Within DFT (r2SCAN), slip by 1/2[1$\bar{1}$0] on the (111) plane in cubic zinc telluride [F$\bar{4}$3m] (shuffle plane, 3% tension along the slip-plane normal, work done against that constant stress included) is found to have a length of the slip vector, b of 4.324 angstrom.
Within DFT (r2SCAN), slip by 1/3[1-100] on (0001) in Hf [P63/mmc] (under 3% compressive strain along the plane's normal, counting the work against that constant stress) is found to have a length of the slip vector, b of 1.847 angstrom.
Within DFT (r2SCAN), slip by 1/2[1-10] on (111) in Si [Fd-3m] (in the shuffle set) is found to have a length of the slip vector, b of 3.850 angstrom.
Within DFT (r2SCAN), slip by 1/2[1$\bar{1}$0] on the (110) plane in cubic hafnium monocarbide [Fm$\bar{3}$m] is found to have a length of the slip vector, b of 3.282 angstrom.
Slip by 1/2[1$\bar{1}$0] on the (111) plane in cubic silicon carbide [F$\bar{4}$3m] (on the shuffle plane, slip plane stretched equibiaxially by 2%) was studied in DFT (r2SCAN), where its length of the slip vector, b equals 3.142 angstrom.
Within DFT (r2SCAN), slip by 1/2[1$\bar{1}$0] on the (110) plane in cubic scandium mononitride [Fm$\bar{3}$m] is found to have a length of the slip vector, b of 3.180 angstrom.
[100](011) slip in cubic tungsten [Pm$\bar{3}$n] (slip between atomic layers separated by 0.89 Å) was studied in DFT (r2SCAN), where its length of the slip vector, b equals 5.054 angstrom.
Within DFT (r2SCAN), slip by 1/3[$\bar{1}$2$\bar{1}$0] on the (10$\bar{1}$0) plane in hexagonal osmium [P6$_{3}$/mmc] (ε$_{∥}$ = −2% (biaxial, in-plane, tension positive)) is found to have a length of the slip vector, b of 2.683 angstrom.
Slip by 1/3[$\bar{1}$2$\bar{1}$0] on the (10$\bar{1}$0) plane in hexagonal zirconium [P6$_{3}$/mmc] (3% out-of-plane compression, with work against the resulting constant stress counted in the energy) was studied in DFT (r2SCAN), where its length of the slip vector, b equals 3.245 angstrom.
Within DFT (r2SCAN), slip by 1/6[11$\bar{2}$] on the (111) plane in cubic zinc(II) selenide [F$\bar{4}$3m] (glide set, ε$_{∥}$ = −2% (biaxial, in the slip plane, tension positive)) is found to have a length of the slip vector, b of 2.267 angstrom.
[0001](10$\bar{1}$0) slip in hexagonal zinc sulphide [P6$_{3}$mc] (slip between atomic layers separated by 2.20 Å) was studied in DFT (r2SCAN), where its length of the slip vector, b equals 6.246 angstrom.
Within DFT (r2SCAN), slip by 1/2[1$\bar{1}$0] on the (111) plane in cubic titanium mononitride [Fm$\bar{3}$m] is found to have a length of the slip vector, b of 2.993 angstrom.
[001](110) slip in cubic RuGa [Pm$\bar{3}$m] was studied in DFT (r2SCAN), where its length of the slip vector, b equals 2.999 angstrom.
Within DFT (r2SCAN), slip by 1/3[2$\bar{1}$$\bar{1}$0] on the (01$\bar{1}$1) plane in hexagonal AuSn [P6$_{3}$/mmc] (slip between atomic layers separated by 1.30 Å) is found to have a length of the slip vector, b of 4.354 angstrom.
Within DFT (r2SCAN), slip by 1/3[$\bar{1}$2$\bar{1}$0] on the (10$\bar{1}$1) plane in hexagonal zinc [P6$_{3}$/mmc] is found to have a length of the slip vector, b of 2.604 angstrom.
Within DFT (r2SCAN), slip by 1/3[$\bar{1}$2$\bar{1}$0] on the (10$\bar{1}$0) plane in hexagonal indium(III) nitride [P6$_{3}$mc] (2.03 Å between the planes across the cut, both in-plane directions elongated by 2%) is found to have a length of the slip vector, b of 3.618 angstrom.
Within DFT (r2SCAN), [010](201) slip in orthorhombic Ag$_{3}$Sn [Pmmn] (glide-plane interlayer distance 1.70 Å, b the shortest and a the longest cell axis) is found to have a length of the slip vector, b of 4.806 angstrom.
Within DFT (r2SCAN), slip by 1/2[1$\bar{1}$1] on the (110) plane in cubic CuPd [Pm$\bar{3}$m] is found to have a length of the slip vector, b of 2.581 angstrom.
Slip by 1/2[1$\bar{1}$0] on the (110) plane in cubic aluminum antimonide [F$\bar{4}$3m] was studied in DFT (r2SCAN), where its length of the slip vector, b equals 4.368 angstrom.
Slip by 1/2[1$\bar{1}$1] on the (110) plane in cubic rhodium aluminide [Pm$\bar{3}$m] was studied in DFT (r2SCAN), where its length of the slip vector, b equals 2.580 angstrom.
Slip by 1/6[11-2] on (111) in GaAs [F-43m] (in the glide set, with 10×10²⁰ free holes per cm³) was studied in DFT (r2SCAN), where its length of the slip vector, b equals 2.314 angstrom.
[001](100) slip in cubic IrAl [Pm$\bar{3}$m] was studied in DFT (r2SCAN), where its length of the slip vector, b equals 2.994 angstrom.
Slip by 1/2[1$\bar{1}$0] on the (111) plane in cubic gallium antimonide [F$\bar{4}$3m] (shuffle plane, n-type with a carrier density of 2×10²⁰ cm⁻³) was studied in DFT (r2SCAN), where its length of the slip vector, b equals 4.336 angstrom.
Slip by 1/3[-12-10] on (10-10) in AlN [P63mc] (between atomic planes 1.79 Å apart, with 2×10²⁰ free holes per cm³) was studied in DFT (r2SCAN), where its length of the slip vector, b equals 3.107 angstrom.
Within DFT (r2SCAN), slip by 1/2[1$\bar{1}$1] on the (110) plane in cubic CuBe [Pm$\bar{3}$m] is found to have a length of the slip vector, b of 2.315 angstrom.
Slip by [100] on (001) in PtAl2 [Fm-3m] (between atomic planes 1.48 Å apart) was studied in DFT (r2SCAN), where its length of the slip vector, b equals 5.906 angstrom.
Within DFT (r2SCAN), [1$\bar{1}$0](001) slip in tetragonal niobium arsenide [I4$_{1}$md] (slip between atomic layers separated by 1.97 Å) is found to have a length of the slip vector, b of 4.891 angstrom.
Within DFT (r2SCAN), slip by 1/3[$\bar{1}$2$\bar{1}$0] on the (10$\bar{1}$0) plane in hexagonal zinc(II) oxide [P6$_{3}$mc] (n-type with n = 2×10²⁰ /cm³, glide between planes spaced 1.87 Å) is found to have a length of the slip vector, b of 3.236 angstrom.
Within DFT (r2SCAN), slip by 1/2[1-10] on (111) in InAs [F-43m] (in the shuffle set, under 3% compressive strain along the plane's normal, counting the work against that constant stress) is found to have a length of the slip vector, b of 4.320 angstrom.
Within DFT (r2SCAN), slip by 1/2[10$\bar{1}$] on the (111) plane in tetragonal CuAu [P4/mmm] is found to have a length of the slip vector, b of 2.690 angstrom.
Slip by 1/2[1$\bar{1}$1] on the (110) plane in tetragonal tungsten disilicide [I4/mmm] (slip between atomic layers 2.29 Å apart, 2% in-plane biaxial compression) was studied in DFT (r2SCAN), where its length of the slip vector, b equals 4.424 angstrom.
Within DFT (r2SCAN), slip by 1/2[1-11] on (110) in NiAl [Pm-3m] is found to have a length of the slip vector, b of 2.480 angstrom.